Calculated properties

## w-BN (space group P63mc), +0.5% biaxial strain in the (11-20) plane
GGA-PBEsol results
E_strained − E_unstrained: 0.853 meV per atom
average in-plane stress (tensile positive): 5.098 GPa

## La2Bi (space group I4/mmm)
GGA-PBEsol results
minimum optical phonon frequency ω_min at the Γ point (imaginary modes negative): 47.43 1/cm

## ordered Hf₀.₅Ti₀.₅Fe₂ (space group No. 216)
GAM results
remark: doubtful
ΔH_f: -0.2 eV atom⁻¹

## VW2B2 (space group P4/mbm)
GGA-PBEsol results
K_0: 335 GPa